CoCuAg8 (Cmmm) was studied in HSE06 (remark: not the ground state), where its magnetic moment equals 0.21 μB/atom.

CrSn4 (Im-3m) was studied in AM05, where its magnetic moment equals 0.51 μB/atom.

CrCu2Pd (P4/mmm) (on the lattice of CrPt2Pd) was studied in r2SCAN, where its magnetic moment equals 1.08 μB/atom.

Within rev-vdW-DF2, CuFeI4 (I-4) (remark: not the ground state) is found to have a magnetic moment of 0.82 μB/atom.

Within SOGGA11, Mo2WMn6Pt3 (C2/m) is found to have a magnetic moment of 0.39 μB/atom.

BaCo2Sb2 (Fmmm) was studied in HSE06, where its magnetic moment equals 0.69 μB/atom.

Within PBEsol, Co4Si (I4/m) is found to have a magnetic moment of 0.83 μB/atom.

Within r2SCAN, ordered Mn2FeSi2.5Ge0.5 (Imm2) is found to have a magnetic moment of 0.93 μB/atom.

ScTiCo4Al2 (P4/mmm) was studied in r2SCAN+SOC, where its magnetic moment equals 0.13 μB/atom.

CrSbF6 (R-3) (+4.5% shear strain between [1-100] and [0001]) was studied in PBEsol, where its magnetic moment equals 0.38 μB/atom.

Mn2GaSi (P4/mmm) (on the lattice of Mn2AlSi) was studied in HSE06 (remark: doubtful: the cells may be in different spin or electronic states, so their differences needn't come from the stated change), where its magnetic moment equals 1.49 μB/atom.

Within r2SCAN+D3(BJ), MoVS2Se2 (P3m1) (at 1 GPa) is found to have a magnetic moment of 0.16 μB/atom.